DFT results

compound; symmetry; case; theory; remark; result; experiment
rhombohedral Rb2Mn3PdO6; R3m, #160; -; r2SCAN meta-GGA; -; largest local spin magnetic moment μ_spin 3.500 Bohr magnetons; -
cubic CdPtAgGa; F-43m, #216; -; DFT (PBEsol); -; "density of states within about 0.2 eV of the Fermi energy 0.334 states/eV per atom; mean Fermi speed 10.05 10⁵ m/s"; -
rhombohedral ScLuBiAlO6; R3, #146; -; r2SCAN meta-GGA; -; V/N 12 Å³ per atom; -
orthorhombic MgTeO4; Cmcm, #63; -; DFT-LDA; doubtful; m_h* (harmonic average over directions) 2.573 m_0; -
BaSrZr2O6; Cmcm; -1.6% biaxial strain in the (001) plane; rigid-ion Morse (force field); -; "ΔE vs. the undeformed cell 8.282 meV per atom; mean biaxial stress (tension positive) -5.758 GPa"; -
BiInSe3; -; sheet, +3% biaxial strain in its plane; HSE06 hybrid DFT; doubtful; ionization energy 6.4 eV; -
trigonal RuNi3Si2; P-3m1, #164; -; PW91; doubtful: the average over energy may be far from the value at the Fermi level itself, and can even change the other way; density of states within about 0.2 eV of the Fermi energy 0.586 states/eV per atom; -
Si5C2Ge3; I-4m2; +3% biaxial strain in the (001) plane; GFN1-xTB (tight binding); -; "density of states within about 0.2 eV of the Fermi energy 0.042 states/eV per atom; ΔE vs. the undeformed cell 16.62 meV per atom; mean biaxial stress (tension positive) 5.066 GPa"; -
hexagonal indium(III) nitride; P63/mmc, #194; -; DFT (PBE); -; E_f 0.5 eV atom⁻¹; InN (wurtzite, P63mc): formation enthalpy -21 kJ/mol (298 K)
Bi2Sb2SeTe5; Cm; +4.5% uniaxial strain along [010], other dimensions held; PBE+D3(BJ); -; "ΔE vs. the undeformed cell 14.35 meV per atom; longitudinal stress in uniaxial tension (+) or compression (−) 3.080 GPa"; -
monoclinic ordered GeS0.25Se0.25Te0.5; Pm, #6; -; HSE06@PBE; -; calculated electronic band gap 1.1 eV; -
zinc-blende HfC; F-43m; -; DFT (PBEsol); -; bulk modulus B_0 167 GPa; HfC (Fm-3m): bulk modulus 241 GPa (298 K)